Calculated properties

At the r2SCAN molecular dynamics level, one impact of a neutral 25 eV He atom on bare W(100) surface (incident along the normal, on a line that passes 1.19 Å from W at the top and 1.11 Å from W 1.5 Å below the top, slab at 0 K, depths below the host's highest atom, negative above it) (remark: one trajectory, not a mean) shows a kinetic energy of the slab (at 0.4 fs) of 0.00 eV, a kinetic energy of the slab (at 2.2 fs) of 0.00 eV, a kinetic energy of the slab (at 4.1 fs) of 0.00 eV, a kinetic energy of the slab (at 6 fs) of 0.00 eV, a kinetic energy of the slab (at 8 fs) of 0.01 eV and a kinetic energy of the slab (at 10.2 fs) of 0.09 eV.